Q: What does binary-encounter-Bethe (BEB) theory on Hartree-Fock orbitals with an ωB97M-V threshold give for gaseous SnH2(NH2)2 (name: diamidodihydridotin) (remark: not checked against measurements)?
A: The total electron-impact ionization cross section Q_ion(70 eV) is 9.68 Å², the total electron-impact ionization cross section Q_ion(100 eV) is 9.31 Å², the total electron-impact ionization cross section Q_ion(200 eV) is 7.25 Å², the total electron-impact ionization cross section Q_ion(500 eV) is 4.19 Å² and the total electron-impact ionization cross section Q_ion(1000 eV) is 2.52 Å².

Task: estimate the transition-state theory on RPBE with rev-vdW-DF2's prefactor result for a single Cl adatom on the adsorbate-free Ti-terminated TiN(111) face (remark: the same calculation in r2SCAN+rVV10 missed its lab check on barriers; the program warned about an electronic state; the slab's magnetism may be an artefact).
Answer: rate constant k_hop(25 °C) per path, easiest direction 2e+08 s⁻¹, rate constant k_hop(100 °C) per path, easiest direction 1.4e+09 s⁻¹, rate constant k_hop(250 °C) per path, easiest direction 1.3e+10 s⁻¹ and rate constant k_hop(400 °C) per path, easiest direction 4.6e+10 s⁻¹